{"compound": "Al6CrO12", "space_group": "R-3", "method": "r2SCAN+rVV10", "total magnetic moment per atom [μ_B/atom]": 0.0}
{"compound": "Th3GaIn2CsTe3", "space_group": "Cm, No. 8", "method": "r2SCAN+rVV10", "total magnetic moment per atom [μ_B/atom]": 0.0}
{"compound": "Ir3O7", "space_group": "P21/c, No. 14", "method": "r²SCAN", "remark": "the magnetic order is undecided", "total magnetic moment per atom [μ_B/atom]": 0.0}
{"compound": "Sn7Ti8InF48", "space_group": "Cmmm, No. 65", "method": "r²SCAN", "total magnetic moment per atom [μ_B/atom]": 0.0}
{"compound": "CoScGe", "space_group": "P-62m, No. 189", "method": "r²SCAN", "remark": "the magnetic order is undecided", "total magnetic moment per atom [μ_B/atom]": 0.1}
{"compound": "ruthenium monophosphide", "space_group": "P213, No. 198", "method": "r²SCAN", "total magnetic moment per atom [μ_B/atom]": 0.0}
{"compound": "ZnGeP2", "space_group": "P-4m2", "method": "r2SCAN+rVV10", "total magnetic moment per atom [μ_B/atom]": 0.0}
{"compound": "Ga2Fe2Ac3NdO12", "space_group": "R32, No. 155", "method": "HSE06", "remark": "4f moments left out", "total magnetic moment per atom [μ_B/atom]": 0.0}
{"compound": "GaRh7Fe6", "space_group": "R-3, No. 148", "method": "r²SCAN", "total magnetic moment per atom [μ_B/atom]": 1.9}
{"compound": "NiCa4Ge3", "space_group": "C2/m, No. 12", "method": "r²SCAN", "total magnetic moment per atom [μ_B/atom]": 0.0}
{"compound": "BiPb2TlTe4", "space_group": "P4/mmm, No. 123", "method": "r²SCAN", "total magnetic moment per atom [μ_B/atom]": 0.0}
{"compound": "CuSc2As", "space_group": "Cmcm, No. 63", "method": "r²SCAN", "remark": "the magnetic order is undecided", "total magnetic moment per atom [μ_B/atom]": 0.1}
{"compound": "WAs2O7", "space_group": "P21/c, No. 14", "method": "r2SCAN+U", "total magnetic moment per atom [μ_B/atom]": 0.0}
{"compound": "Si4B4O7N4H2", "space_group": "Pm, No. 6", "method": "r²SCAN", "total magnetic moment per atom [μ_B/atom]": 0.0}
{"compound": "Pd2NiTe3Se3", "space_group": "P31m, No. 157", "method": "r2SCAN+rVV10", "total magnetic moment per atom [μ_B/atom]": 0.0}
{"compound": "RhLa5Te4", "space_group": "P-42m, No. 111", "method": "r2SCAN+rVV10", "total magnetic moment per atom [μ_B/atom]": 0.0}